Sc3Ga (P63/mmc)
functional: PBEsol
density of states within about 0.2 eV of the Fermi energy: 1.634 states/eV per atom

YLu2Au3 (P4/mmm)
functional: r²SCAN
density of states within about 0.2 eV of the Fermi energy: 0.482 states/eV per atom

Ni2Cu3In5 (P3m1)
functional: AM05
density of states within about 0.2 eV of the Fermi energy: 0.524 states/eV per atom

Ru4LiGaGe2 (P4/mmm)
functional: vdW-DF3-opt2
density of states within about 0.2 eV of the Fermi energy: 0.870 states/eV per atom